DFT results

Cs₂MnSe₂ (cesium manganese selenide) (space group Ibam)
functional: r²SCAN+rVV10
energy separation to the next valence band of the same spin: 0.03 eV

Sr₃NbN₃ (strontium niobium nitride) (space group P6₃/m)
functional: HSE06
computed Eg^dir: 1.50 eV
bandgap calculated with spin–orbit coupling (SOC): 1.42 eV